DFT results

Cu3 Ta1 (space group Pm-3m, cubic), same cell size and shape as VCu3 by DFT (r2SCAN) (remark: without LO-TO splitting) -> highest phonon wavenumber at q = 0 (without LO–TO splitting) 213 cm^-1
Au1 La3 S6 (space group P-1, triclinic), -1.2% isotropic strain within the (001) plane by PET-OMat-S (machine-learned potential) (remark: without LO-TO splitting) -> highest phonon wavenumber at q = 0 (without LO–TO splitting) 335 cm^-1
WRu3O8 (space group Immm) by PET-OMat-S (machine-learned potential) (remark: without LO-TO splitting) -> highest phonon wavenumber at q = 0 (without LO–TO splitting) 796 cm^-1
Cu1 Y1 Zr1 (space group P4/nmm, tetragonal) by DFT-PBEsol (remark: without LO-TO splitting) -> highest phonon wavenumber at q = 0 (without LO–TO splitting) 215 cm^-1
Bi1 Cu3 Te4 (space group I4/mmm, tetragonal) by DFT (r2SCAN) (remark: without LO-TO splitting) -> highest phonon wavenumber at q = 0 (without LO–TO splitting) 180 cm^-1
Hf1 N6 Ru4 V1 (space group P3m1, trigonal) by PET-OMat-S (machine-learned potential) (remark: without LO-TO splitting) -> highest phonon wavenumber at q = 0 (without LO–TO splitting) 604 cm^-1
Ge1 Hf1 O8 Pb2 (space group Cmm2, orthorhombic) by DFT-PBEsol (remark: without LO-TO splitting) -> highest phonon wavenumber at q = 0 (without LO–TO splitting) 732 cm^-1
RuO4 (space group C2/c), at 3 GPa by rVV10 (remark: without LO-TO splitting) -> highest phonon wavenumber at q = 0 (without LO–TO splitting) 939 cm^-1
Al2 Ni1 Rh1 (space group P4/mmm, tetragonal) by DFT (r2SCAN) (remark: without LO-TO splitting) -> highest phonon wavenumber at q = 0 (without LO–TO splitting) 362 cm^-1
CdAt2 (space group R-3m) by r2SCAN+D3(BJ) (remark: without LO-TO splitting) -> highest phonon wavenumber at q = 0 (without LO–TO splitting) 122 cm^-1
Ti2PdSi2 (space group P4/mbm) by DFT-PBEsol (remark: without LO-TO splitting) -> highest phonon wavenumber at q = 0 (without LO–TO splitting) 477 cm^-1
Cu1 V1 Zn6 (space group P4/mmm, tetragonal) by DFT-PBEsol (remark: without LO-TO splitting) -> highest phonon wavenumber at q = 0 (without LO–TO splitting) 257 cm^-1
Al1 Sb2 Tl1 (space group I-42d, tetragonal), same cell size and shape as AlTlBi2 by DFT (r2SCAN) (remark: without LO-TO splitting) -> highest phonon wavenumber at q = 0 (without LO–TO splitting) 267 cm^-1
Ti2AuAgAl2 (space group P-6m2) by DFT-PBEsol (remark: without LO-TO splitting) -> highest phonon wavenumber at q = 0 (without LO–TO splitting) 321 cm^-1
Al1 Cu1 Ru1 (space group Fmmm, orthorhombic) by SevenNet-0 (machine-learned potential) (remark: doubtful: it relaxed to a cell whose proportions differ from the given one's by over 8%; without LO-TO splitting) -> highest phonon wavenumber at q = 0 (without LO–TO splitting) 409 cm^-1
WCu2 (space group I4/mmm), on the lattice of TaCu2 by hybrid DFT (HSE06) (remark: without LO-TO splitting) -> highest phonon wavenumber at q = 0 (without LO–TO splitting) 207 cm^-1
Au1 Ba1 Ge1 In2 (space group I4mm, tetragonal) by hybrid DFT (HSE06) (remark: without LO-TO splitting) -> highest phonon wavenumber at q = 0 (without LO–TO splitting) 180 cm^-1
Hf1 Mo2 Pt2 Ti3 (space group I4mm, tetragonal), +2.4% isotropic strain within the (110) plane by PET-OMat-S (machine-learned potential) (remark: without LO-TO splitting) -> highest phonon wavenumber at q = 0 (without LO–TO splitting) 266 cm^-1
BaSrCa2O2Te2 (space group P3m1) by MACE-MPA-0 (machine-learned potential) (remark: without LO-TO splitting) -> highest phonon wavenumber at q = 0 (without LO–TO splitting) 553 cm^-1
C2 Ge1 Ti4 Zn1 (space group P-6m2, hexagonal) by DFT-PBEsol (remark: without LO-TO splitting) -> highest phonon wavenumber at q = 0 (without LO–TO splitting) 655 cm^-1
Te1 V3 (space group Pm-3m, cubic) by MACE-MPA-0 (machine-learned potential) (remark: without LO-TO splitting) -> highest phonon wavenumber at q = 0 (without LO–TO splitting) 159 cm^-1
Ag2 Sb1 (space group Fm-3m, cubic) by MACE-MPA-0 (machine-learned potential) (remark: without LO-TO splitting) -> highest phonon wavenumber at q = 0 (without LO–TO splitting) 118 cm^-1
Al2 Cu1 Mn1 (space group P4/mmm, tetragonal) by HISS (remark: without LO-TO splitting) -> highest phonon wavenumber at q = 0 (without LO–TO splitting) 345 cm^-1
As3 Ga2 In4 P3 (space group P3m1, trigonal), under an applied pressure of 3 GPa by DFT (r2SCAN) (remark: without LO-TO splitting) -> highest phonon wavenumber at q = 0 (without LO–TO splitting) 382 cm^-1